* CuPdCa2N2 (space group Pmmm, #47): PET-OMat-S (machine-learned potential) energy of formation -0.58 eV/atom
* GaAl2Zr (space group P4/mmm, #123): DFT-HSE06 (remark: doubtful: it includes the strain energy of another functional's geometry) energy of formation -0.52 eV/atom
* Heusler TiRu2Al (space group Fm-3m): MS2 (remark: doubtful: it includes the strain energy of another functional's geometry) energy of formation -0.79 eV/atom
* InGaAlBP4 (space group I-4): DFT-r2SCAN energy of formation -0.38 eV/atom
* Mo3NbTaHf (space group Cmm2, #35): DFT-PBEsol energy of formation -0.02 eV/atom
* WTiC (space group Cm, #8): PET-OMAD-S (machine-learned potential) energy of formation -0.53 eV/atom
* MnBaKCsBr6 (space group P3m1, #156): SCAN+rVV10 (remark: doubtful: it includes the strain energy of another functional's geometry) energy of formation -2.00 eV/atom
* Ni2NbSi2 (space group I4/mmm, #139): DFT-r2SCAN energy of formation -0.60 eV/atom
* ordered Sn0.4Ge0.2Si0.4 (space group R-3m, #166): DFT-HSE06 (remark: doubtful: it includes the strain energy of another functional's geometry) energy of formation 0.17 eV/atom
* SnNi2Gd2 (space group Immm, #71): DFT-HSE06 (remark: doubtful: it includes the strain energy of another functional's geometry) energy of formation -0.57 eV/atom
* La2Lu4CuAg (space group I4mm): r2SCAN+SOC energy of formation -0.06 eV/atom
* PtK2S2 (space group Cmc21, #36): PET-OMat-S (machine-learned potential) energy of formation -0.94 eV/atom
* CuAgZnSiTe4 (space group I-4): DFT-PBEsol energy of formation -0.12 eV/atom
* Pb2MgGe2S5 (space group R3m, #160): DFT (LDA) (remark: doubtful: it includes the strain energy of another functional's geometry) energy of formation -0.64 eV/atom
* Zr2NbRh (space group P4/mmm): MACE-MPA-0 (machine-learned potential) energy of formation -0.40 eV/atom
* PtRb2 (space group Fm-3m, #225): MACE-MPA-0+D3(BJ) (machine-learned potential) energy of formation 0.16 eV/atom